First-principles data

| crystal | symmetry | case | theory | remark | result |
|---|---|---|---|---|---|
| non-crystalline Ga-Zn oxide of metal composition Ga:Zn = 1:2 | - | O atom (bonded to 1 Ga and 3 Zn; 3.59 Å from the defect) at interstitial H (charge +1; as a hydroxyl; nearest metals Zn at 2.5 Å, Ga at 2.5 Å, Zn at 2.6 Å, Zn at 2.9 Å and Zn at 3.1 Å) | LAK on r²SCAN geometries | such values missed their lab check; a learned potential made the glass; the sign means little, as η is near 1 | electric quadrupole coupling constant C_Q of the O-17 nucleus 2.74 MHz |
| adsorbed atomic H on Al-terminated Al$_3$Ti(110) precovered with 11.4 × 10¹⁴ Cl atoms/cm² | - | A = 1.4 nm² | rev-vdW-DF2 | this method missed its lab check on clean surfaces; the surface itself rearranges; the layer rearranges into a lower form than its reference; an adsorbed state may be short-lived; the layer has a lower arrangement that the search missed; may include a further rebuilding of the surface | formation energy relative to H$_2$(g) -0.28 eV; weakening of adsorption relative to the clean surface (positive if weaker) -0.13 eV |
| the reaction SiH2Cl2* → SiHCl2* + H* on Si-terminated CoSi2(111) precovered with 2.7 Me-amd per nm² | - | 1.49 nm² cell, Me-amd: N,N'-dimethylacetamidinate | RPBE//rev-vdW-DF2 | the layer has a lower arrangement that the search missed; any barrier to entering the layer is left out | E$_a$,app (from the gas-phase reactant) 0.78 eV |
| W monomer on Cu(111) with a quarter of the first-layer atoms replaced by Al | - | - | r²SCAN+rVV10 | functionals disagree on its spin; the added element's arrangement is assumed | shortest distance to an Cu atom at the most stable adsorption site 2.44 Å; perpendicular height over the clean surface's highest atom, in the most favorable site 1.75 Å; q$_{Bader}$ at the most stable adsorption site 0.20 e; absolute value of the Hirshfeld-projected spin moment on the adatom, most stable site 3.32 μ_B |
| gaseous Ni(CO)3(thf) | - | name: tricarbonyl(tetrahydrofuran)nickel | G0W0@ωB97X-D3(BJ)//ωB97X-D3(BJ) | not checked against measurements | binding energy of the occupied level numbered 7 from the HOMO, degenerate sets counted once 13.2 eV; binding energy of the occupied level numbered 8 from the HOMO, degenerate sets counted once 14.3 eV; binding energy of the occupied level numbered 9 from the HOMO, degenerate sets counted once 14.4 eV; binding energy of the occupied level numbered 10 from the HOMO, degenerate sets counted once 14.7 eV; binding energy of the occupied level numbered 11 from the HOMO, degenerate sets counted once 15.1 eV; binding energy of the occupied level numbered 12 from the HOMO, degenerate sets counted once 15.5 eV |
| the reaction Mo(CH2CHCH2)Cp(CO)2* + O* → Mo(CH2CHCH2)Cp(CO)* + CO2* on Mo(110) precovered with 4.6 O per nm² | - | 1.75 nm² cell | r²SCAN+rVV10//rev-vdW-DF2 | the same calculation in rev-vdW-DF2 missed its lab check on clean surfaces' barriers; the barrier may be too high, as the path starts above the reactants' lowest state | E$_a$ relative to separately adsorbed reactants 2.73 eV |
| OH-terminated α-cristobalite SiO$_2$(101) with 4.9 OH nm⁻² as single silanols | - | reaction O-W(NtBu)2(NMe2)* + H → O-W(NtBu)2* + HNMe2 (ligand's removal by a hydrogen atom; following O-H* + W(NtBu)2(NMe2)2 → O-W(NtBu)2(NMe2)* + HNMe2; the grafted W is bonded to one O of the surface), simulation cell of area 1.63 nm² | transition-state theory on r²SCAN+rVV10 | not checked against measurements; the products lie above the transition state; the surface has already gained unpaired spins | log10 surface reaction rate constant (s⁻¹, from the adsorbed state, 100 °C) 6.4; log10 surface reaction rate constant (s⁻¹, from the adsorbed state, 200 °C) 7.8; log10 surface reaction rate constant (s⁻¹, from the adsorbed state, 300 °C) 8.8; log10 surface reaction rate constant (s⁻¹, from the adsorbed state, 400 °C) 9.4 |
| amorphous oxide with a metal composition of In:Ga:Zn = 2:1:2 | - | O atom (bonded to 2 In and 1 Zn; to 3 In and 1 Zn without the defect; 3.02 Å from the defect) at interstitial H (charge +1; as a hydroxyl; nearest metals Zn at 2.5 Å, Zn at 2.5 Å, Ga at 2.5 Å, In at 2.7 Å and In at 3.2 Å) | r²SCAN | such values missed their lab check; a learned potential made the glass | electric quadrupole coupling constant C_Q of the O-17 nucleus 5.23 MHz; electric field gradient asymmetry parameter 0.39 |
| gaseous Sn(NMe2)3 | - | name: tris(dimethylamido)tin | binary-encounter-Bethe (BEB) theory on G0W0 levels//ωB97X-D3(BJ) | this method missed its lab check | σ$_{max}$ (total electron-impact ionization) 31.3 Å² |
| tetragonal BaTiO$_3$ | #99 | rhodium substituting for barium | r²SCAN | the perfect host is probably unstable at 0 K; the spin is unsure | number of unpaired electrons in the +3 charge state 0.0; number of unpaired electrons in the +2 charge state 1; number of unpaired electrons in the +1 charge state 0.0; number of unpaired electrons in the 0 charge state 1; number of unpaired electrons in the -1 charge state 0.0; Rh local moment for q = +2 (PAW sphere) 0.64 μ_B |
| cubic GaSb | #216 | substitutional O on the Sb site at the Ga-core 30° Shockley partial, Burgers vector 1/6⟨112⟩, line along ⟨110⟩, glide plane (111), core structure: glide set, with its core atoms paired along the line, one defect per 17.3 Å of line | r²SCAN | not checked against measurements | charge transition level ε(+1/-1) in the bulk, relative to the VBM 0.17 eV |
| non-crystalline In-Zn oxide of metal composition In:Zn = 1:3 | - | In atom (with a share of the trapped electrons; neighbours O at 2.20, 2.28, 2.29 and 2.31 Å; nearest metal Zn at 2.73 Å; 1.7 Å from the defect) at an O vacancy with one H 3.4 Å away (charge -1; as H on metal; the missing O was bonded to 3 In and 1 Zn; the metals nearest to the vacant site are In at 1.7 Å, Zn at 2.0 Å, Zn at 2.2 Å, Zn at 2.7 Å and Zn at 3.0 Å) | LAK on r²SCAN geometries | such values missed their lab check, which had only other elements; a learned potential made the glass; it may ionize in a larger cell; metals trap two of the electrons, and in HSE06 such forms are almost never as stable as charge +1 | ¹¹⁵In quadrupole coupling C_Q (eQV_zz/h) -218 MHz; electric field gradient asymmetry parameter 0.47 |
| gaseous WF5 | - | name: tungsten pentafluoride | binary-encounter-Bethe (BEB) theory on G0W0 levels//ωB97X-D3(BJ) | not checked against measurements | σ$_{max}$ (total electron-impact ionization) 9.99 Å²; peak position of the electron-impact ionization cross section 114 eV |
| amorphous oxide with a metal composition of In:Ga:Zn = 1:2:1 | - | O atom (bonded to 1 Ga and 3 Zn; 3.98 Å from the defect) at interstitial H (charge +1; as a hydroxyl; nearest metals Zn at 2.2 Å, Zn at 2.6 Å, Ga at 2.7 Å, Ga at 2.8 Å and In at 2.9 Å) | r²SCAN | not checked against measurements; a learned potential made the glass; without the cell's charged background, about 0.2 eV higher per unit of positive charge; with the core hole its sign may differ | initial-state contribution to the O 1s binding energy shift from the average over O atoms in the defect-free film 1.02 eV; initial-state contribution to the O 1s binding energy shift, referenced to the same atom with no defect present -0.01 eV |
| β-Ga$_2$O$_3$ | - | vanadium substituting for gallium, charge +1, spin 1/2, on the Ga site with 6 O at a mean 2.00 Å, about Cs symmetry, nucleus: O with 2 Ga at 1.87 to 2.01 Å and 1 V at 1.88 Å, 1.88 Å from the atom with the most spin, mean of 2 alike | HSE | - | p-projected spin magnetization within the atom's PAW sphere -0.010 electrons |
| GaAs | - | vacancy–beryllium complex (Va$_{\mathrm{As}}$–Be$_{\mathrm{Ga}}$), charge +1, spin 1/2, about Cs symmetry, nucleus: As with 4 Ga at 2.45 to 2.47 Å, 2.45 Å from the atom with the most spin | PBEsol on HSE06 geometries | this charge is never the stable one | ⁷⁵As nuclear quadrupole coupling constant 23.6 MHz; spin-up minus spin-down electron count in the atom's Voronoi cell 0.043 electrons |
| acidic Si–O hydrolysis (cluster: Si(OSiH$_3$)F$_2$-OSiH$_3$, model for: SiO$_2$, etchant: aq. H$_3$O⁺) | - | explicit solvation +1 H₂O, etchant 1 mol·L⁻¹, associative alternative to the lowest path located | ωB97M-V/C-PCM//B3LYP-D4 | this method missed its lab check; with so few waters the barrier may be far off | Gibbs energy of activation at 25 °C taken as the largest increase from the reactants or any preceding minimum 110.3 kJ/mol |
| clean (111) surface of rhodium | - | O atom (in CO; bonded to C; one of 2 alike) of the adsorbed product of the step Co(C5H5)(CO)* → Co(C5H5)* + CO* (earlier: CoCp(CO)2 dissociates at its bond to CO), at a coverage of 1.01/nm² | PBEsol ΔSCF on r²SCAN+rVV10 geometries | its lab check passed, but had no case like this; may be in another magnetic state; the product may have lower forms | O 1s core-level binding energy relative to E$_F$ (calibrated against one experimental peak) 530.50 eV |
| attack of HF(aq) that breaks the Si–N bond of SiF$_3$-N(SiH$_3$)$_2$ (a cluster representing silicon nitride) | - | explicit solvation by 4 further H2O, 1 mol dm⁻³ etchant, by an associative mechanism | ωB97M-V/SMD//B3LYP-D4 | this method missed its lab check | G(TS4) − G(separated reactants) for Si-N cleavage at 25 °C -18.7 kJ/mol; G$_{rel}$ of the product complex (25 °C, reference: infinitely separated reactants) -29.2 kJ/mol |
| nitrogen incorporated in place of oxygen in a low-density amorphous InGaZnO$_4$ network (mass density 4.75 g/cm³) | - | first shell of the O site before the defect is introduced: Ga at 1.84 Å, In at 2.04 and 2.11 Å | r²SCAN | a learned potential made the glass; not checked against measurements, and a related check on crystals missed; one site in one model | (+1/-1) thermodynamic transition level above the valence band edge 0.91 eV |
| layered hexagonal (held flat) ZnO with Cd on 25% of the cation sites | - | clamped to the wurtzite phase's (0001) plane at +3% biaxial strain, one quasi-random Zn36Cd12O48 cell | GGA-PBEsol | not checked against measurements | energy above the wurtzite film 107.2 meV per formula unit |
| baddeleyite-type HfO$_2$ | - | sulfur–niobium complex (S$_{\mathrm{O}}$–Nb$_{\mathrm{Hf}}$), q = 0, S = 1/2, 3-fold coordinated O site with a mean Hf–O distance of 2.08 Å, approximate C1 symmetry | DD-PBE0 on HSE06 geometries | - | total hafnium spin population 0.04 electrons; total niobium spin population 0.74 electrons; total oxygen spin population 0.18 electrons; total sulfur spin population 0.03 electrons |
| GaN | - | vacancy–beryllium complex (Va$_{\mathrm{Ga}}$–Be$_{\mathrm{Ga}}$), total magnetic moment 3 μB for q = -1 and 2 μB for q = -2, metastable configuration at q = -2 | r²SCAN + one-dimensional multiphonon theory with HSE06 coupling | the spin is unsure; from an extrapolated curve; such values missed their lab check badly, and real capture can be far faster | direct nonradiative multiphonon electron capture cross section at T = 300 K, initial charge state -1 5.9e-24 cm² |
| amorphous oxide with a metal composition of In:Ga:Zn = 1:1:2 | - | Zn atom (bonded to 4 O and 1 H; to 4 O without the defect; 1.75 Å from the defect) at an O vacancy holding one H (charge -1; as H on metal; the missing O was bonded to 1 Ga and 2 Zn; nearest metals Zn at 1.6 Å, Ga at 1.7 Å, Zn at 2.1 Å, Zn at 3.2 Å and Ga at 3.3 Å) | HSE06 on r²SCAN geometries | such values missed their lab check; a learned potential made the glass; it may ionize in a larger cell; metals trap two of the electrons, and in HSE06 such forms are almost never as stable as charge +1 | ⁶⁷Zn quadrupole coupling constant (C_Q) -8.3 MHz |